DFT results

Calculations on Ag2Hg2PdF18 (space group P-3) with HSEsol yield a density of 5.00 g/cm³ and an energy above competing phases of 72 meV/atom. With r2SCAN, we obtain for L12 Mn3Sb (space group Pm-3m) a density of 7.28 g/cm³, an energy above competing phases of 60 meV/atom, a cohesive energy of 3.13 eV/atom and a states at Fermi level of 0.76 per eV per atom. With r2SCAN, we obtain for Mn4TiN5 (space group I4/mmm) a density of 6.02 g/cm³, an energy above competing phases of 12 meV/atom, a cohesive energy of 5.00 eV/atom and a states at Fermi level of 0.36 per eV per atom. With r2SCAN, we obtain for Rb3Cs (space group P63/mmc) a density of 1.58 g/cm³, an energy above competing phases of -4 meV/atom, a cohesive energy of 0.74 eV/atom and a states at Fermi level of 0.83 per eV per atom.